ScRhCuSi2 in I-4m2 by PET-OMat-S (machine-learned potential) -> bulk modulus 137 GPa
orthorhombic Pd4La2Mg3Li in C222 by optB88-vdW -> heat of formation -0.69 eV atom⁻¹
rhombohedral ordered InAs0.25Sb0.75 in R3m, cell parameters taken from In4PSb3 by PBEsol -> lowest ω_opt(Γ) (< 0 if imaginary) 26.75 1/cm
TiAl3-type Pd3Ta, under uniaxial strain of +3.6% in the [100] direction by v2-sregTM -> calculated energy band gap 0.00 eV
orthorhombic Ti2Hf2CN in Cmmm by HSE06 -> density of electronic states g(E) within roughly 0.2 eV on either side of the Fermi level 0.369 states/eV per atom
cubic ZnIrBa2O6 in Fm-3m, at p = 3 GPa by PBEsol+SOC (remark: not the ground state) -> density of electronic states g(E) within roughly 0.2 eV on either side of the Fermi level 0.641 states/eV per atom, maximum local spin moment 0.002 μB
tetragonal AuTa2Zr2 in I4/mmm by r2SCAN -> density of electronic states g(E) within roughly 0.2 eV on either side of the Fermi level 0.913 states/eV per atom, direction-averaged Drude plasma frequency 4.424 eV, bare in-plane plasma frequency ω_p,ab 4.639 eV, Drude ħω_p (c-axis component) 3.959 eV, direction-averaged resistivity scaling figure of merit (ρ_0λ) 10.51 10⁻¹⁶ Ω m², (ρλ)_ab 9.448 10⁻¹⁶ Ω m²
tetragonal SnMg4Ca4Ge3 in I4mm by MACE-MPA-0 (machine-learned potential) -> atomic volume 24.7 Å³/atom